Computed values

## ScCrRh2 (space group P4/mmm)
r2SCAN + SOC results
orbital moments (spins along c, Cr): 0.009 μB
orbital moments (spins along a, Cr): 0.012 μB